At the r²SCAN+rVV10 level, a surface Ir atom (bonded to 9 Ir, and to O of the adsorbate; 0.1 Å above the adsorbate-free surface's top heavy atom; one of 4 alike) beside the adsorbed product of the step MoO2Cl2 → MoOCl2* + O* on clean Ir(111) (areal coverage of 0.98 per square nanometer) (remark: the product may have lower forms) shows a lower end of the Ir–Ir bond-length range of 2.66 Å, a largest bond length d(Ir–Ir) of 2.84 Å and a bond length between surface Ir and adsorbate O of 2.14 Å.